Computed values

Task: estimate the GGA-PBEsol result for Si substituting for As in Rb2KAs (P63/mmc) (1 in 8).
Answer: N(E) within ~0.4 eV of E_F 0.622 states/eV per atom

Q: What does r²SCAN give for Rh2AgSn4 (R-3m)?
A: The N(E) within ~0.4 eV of E_F is 0.393 states/eV per atom.

Task: estimate the HSE result for In3Se2S2 (R3m).
Answer: N(E) within ~0.4 eV of E_F 0.290 states/eV per atom

Q: What does r2SCAN+rVV10 give for a neutral O vacancy (next to 1 Nb and 1 W) in NbWIrO9 (P3) (36-atom cell)?
A: The N(E) within ~0.4 eV of E_F is 0.339 states/eV per atom.

Q: What does r²SCAN give for a neutral In-on-Ba antisite defect (In_Ba) in Ba2AuIn4Ge3 (P-4m2) (30 atoms/cell)?
A: The N(E) within ~0.4 eV of E_F is 0.350 states/eV per atom.

Q: What does r²SCAN give for a Li-for-Cu substitution (Li_Cu) in L10 AuCu (P4/mmm) (sublattice concentration 1/16)?
A: The N(E) within ~0.4 eV of E_F is 0.282 states/eV per atom.

Q: What does DFT-LDA give for a Sn-for-Y substitution (Sn_Y) in hexagonal YSi2 (sublattice concentration 1/8)?
A: The N(E) within ~0.4 eV of E_F is 0.504 states/eV per atom.

Q: What does vdW-DF-cx give for AgCl4 (C2/m)?
A: The N(E) within ~0.4 eV of E_F is 0.423 states/eV per atom.

Task: estimate the GGA-PBEsol result for ordered Mo0.25W0.75Pt2 (Immm).
Answer: N(E) within ~0.4 eV of E_F 0.735 states/eV per atom and mixing energy relative to MoPt2 and WPt2 in the P6/mmm structure -0.848 meV atom⁻¹

Task: estimate the GGA-PBEsol result for a neutral H interstitial in Ti6Bi2N (P-3m1) (27-atom cell).
Answer: N(E) within ~0.4 eV of E_F 0.963 states/eV per atom

Q: What does r2SCAN-L give for a neutral Au vacancy (3-fold site) in Au4InP10 (R3m) (30-atom cell)?
A: The N(E) within ~0.4 eV of E_F is 0.313 states/eV per atom.

Q: What does GGA-PBEsol give for a W-for-Cu substitution (W_Cu) in orthorhombic SrCuO2 (25% W doping)?
A: The N(E) within ~0.4 eV of E_F is 0.200 states/eV per atom.